r²SCAN+rVV10 run on Rb3Bi2I6Cl3 [P-3m1], (0001) surface finished: ionization energy = 6.31 eV
r²SCAN run on monoclinic CsKSnS₃(010) surface [C2/m, monoclinic] finished: ionization energy = 5.45 eV
r²SCAN run on 14H-silicon carbide(112̄0) surface finished: ionization energy = 5.56 eV; vs measured: SiC (phase not stated): ionisation energy = 6.5 eV (approximate value)
r²SCAN run on orthorhombic Ga₂Al₄O₈(O₂) [Pnnm, orthorhombic], (100) surface plane finished: ionization energy = 7.37 eV
r²SCAN run on monoclinic AgBiCl₄(101̄) surface [C2/c, monoclinic] finished: ionization energy = 7.21 eV
r²SCAN+rVV10 run on triclinic BaSrLaBiO₆(11̄2) surface [P1̄, triclinic] finished: ionization energy = 4.89 eV
r²SCAN run on KV3O7 [C2/m], (001) surface finished: ionization energy = 4.07 eV
r²SCAN run on KLiTiO3 [C2/c], (110) surface finished: ionization energy = 4.98 eV
r²SCAN+rVV10 run on CdTiO3 [Pna21], (010) surface finished: ionization energy = 6.76 eV
r²SCAN+rVV10 run on AgMg2GaS4 [I-42m], (102) surface finished: ionization energy = 5.88 eV
r²SCAN run on FeTaO4 [I41md], (100) surface finished: ionization energy = 7.20 eV
r²SCAN run on rhombohedral NaBiS₂ (sodium bismuth sulfide) [R3̄m, rhombohedral], (101̄4) surface plane finished: ionization energy = 4.99 eV
r²SCAN run on orthorhombic Sr₂ScGaO₅(010) surface finished: ionization energy = 5.92 eV
r²SCAN+rVV10 run on monoclinic Ag₂HgSe₂(011) surface [P2₁/c, monoclinic] finished: ionization energy = 5.47 eV
r²SCAN run on tetragonal Ag₂MgSiS₄(001) surface [I4̄2m, tetragonal] finished: ionization energy = 5.22 eV
r²SCAN run on orthorhombic InAsO₄ (indium arsenate) [Cmcm, orthorhombic], (112) surface plane finished: ionization energy = 8.01 eV
r²SCAN run on Tb3GaO6 [Cmc21], (110) surface (remark: 4f levels left out) finished: ionization energy = 5.54 eV
r²SCAN+rVV10 run on rhombohedral Al₂S₃ (aluminium sulfide) [R3̄m, rhombohedral], (0001) surface plane finished: ionization energy = 7.19 eV
r²SCAN run on triclinic La₇Ag₈ScO₁₆(2̄11) surface [P1̄, triclinic] finished: ionization energy = 4.86 eV
r²SCAN run on monoclinic Ba₂Sn₃S₈(311̄) surface [C2/m, monoclinic] finished: ionization energy = 5.91 eV
r²SCAN run on triclinic Lu₄Ti₃O₁₂(021̄) surface [P1̄, triclinic] finished: ionization energy = 6.44 eV
r²SCAN+rVV10 run on ε-indium(III) sulfide(0001) surface finished: ionization energy = 6.96 eV
r²SCAN run on tetragonal Li₂SrGeS₄(100) surface [I4̄2m, tetragonal] finished: ionization energy = 6.66 eV
r²SCAN run on Sr2CuGaO3S [P4/nmm], (001) surface finished: ionization energy = 2.76 eV
r²SCAN run on CaPbO3 [Pnma], (121) surface finished: ionization energy = 6.54 eV
r²SCAN+rVV10 run on orthorhombic Au₂GeTe₂S(100) surface [Cmc2₁, orthorhombic] finished: ionization energy = 4.66 eV
r²SCAN+rVV10 run on rhombohedral Na₂ReBr₆ (sodium hexabromorhenate) [R3̄, rhombohedral], (0001) surface plane finished: ionization energy = 6.75 eV
r²SCAN+rVV10 run on cubic Na₈SnSb₄(111) surface [Fd3̄m, cubic] finished: ionization energy = 3.03 eV
r²SCAN+rVV10 run on tetragonal AgZn₂GaSe₄(102) surface [I4̄2m, tetragonal] finished: ionization energy = 5.83 eV
r²SCAN run on trigonal Ba₂CaO₃(101̄2) surface [P3̄m1, trigonal] finished: ionization energy = 3.25 eV
r²SCAN run on orthorhombic KCuZrS₃(010) surface [Cmcm, orthorhombic] finished: ionization energy = 2.13 eV
r²SCAN run on CdCrO4 [I41/a], (001) surface, no spin finished: ionization energy = 8.00 eV